Q: What does TASK give for interstitial O near the interface of monoclinic HfO2(001) on amorphous SiO2 (5.2 Å into the amorphous SiO2 from interface 2, bonded to 1 O + 2 Si at charge +1, bonded to 2 Si at charge -2) (remark: one site in one model; a metastable level in HSE06; the same calculation in HSE06 missed its lab check)?
A: The transition level above valence band of monoclinic HfO2 (0/-1) is 1.82 eV.